Calculated properties

At the r2SCAN+rVV10 level, one triplet O2 molecule in vitreous SiO2 (at one cell's bottleneck, in a ring of 7 Si and 7 O atoms, centred 2.1 Å from the nearest atom of the undisturbed glass, closest contact O to O 2.59 Å, at the transition state) (remark: a learned potential made the glass; the search can miss sites where the gas takes an electron or reacts) shows a harmonic wavenumber of the guest with the glass held still (highest mode) of 1610 cm-1, a harmonic wavenumber of the guest with the glass held still (2nd highest mode) of 250 cm-1, a harmonic wavenumber of the guest with the glass held still (3rd highest mode) of 220 cm-1, a harmonic wavenumber of the guest with the glass held still (4th highest mode) of 160 cm-1 and a harmonic wavenumber of the guest with the glass held still (5th highest mode) of 160 cm-1.